When a random distribution of Ag on the Ru sublattice of Ru-Al compound RuAl (Pm-3m) (concentration 6% on the ruthenium sublattice, 2.8 per 100 sites overall) is calculated with LDA on PBEsol geometries, the N(EF) is 0.74 states/(eV atom).
When a freestanding 1.1 nm (001) film of zirconium silicide ZrSi₂ (Cmcm) (number of atomic layers N = 6) is calculated with r²SCAN, the N(EF) is 0.223 states/(eV atom).
When a random distribution of Ti on the Si sublattice of titanium silicide TiSi (Pnma) (3.1 per 100 lattice sites, i.e. 6% of the Si sublattice, ferromagnetic initialization) is calculated with GGA-PBEsol (remark: relaxed without spin), the N(EF) is 0.53 states/(eV atom).
When a freestanding 1.3 nm (0001) film of tantalum nitride TaN (P-6m2) (9 atomic layers thick, Ta-terminated top and bottom, top side covered with 6.7 ordered H adatoms per nm²) is calculated with PBEsol + non-self-consistent spin-orbit coupling on rescaled r²SCAN geometries (remark: a slightly lower magnetic state may exist), the DOS at EF per conductor atom is 0.216 states/(eV atom).
When a freestanding 0.64 nm (110) film of Os-Al compound OsAl (Pm-3m) (number of atomic layers N = 3) is calculated with PBEsol + non-self-consistent spin-orbit coupling on rescaled r²SCAN geometries, the N(EF) is 0.884 states/(eV atom).
When a random distribution of Zr on the Rh sublattice of Rh (Fm-3m) (5.8 defects per 100 lattice sites) is calculated with r²SCAN on PBEsol geometries, the N(EF) is 1.1 states/(eV atom).
When a freestanding 1.17 nm (111) film of hafnium nitride HfN (Fm-3m) (atomic layers: 9, termination: Hf on both faces) is calculated with RPBE on rescaled r²SCAN geometries (remark: functionals differ widely on its moments), the N(EF) is 0.554 states/(eV atom).
We ran r²SCAN on a free-standing 2.04 nm diameter [100] nanowire of MoSi2 (I4/mmm) (78 atoms per repeat, as Mo26Si52) (remark: magnetic here, unlike the bulk, perhaps spuriously; functionals differ widely on its moments; its moments gain little, and may vanish with more k-points) and found that its N(EF) is 0.263 states/(eV atom).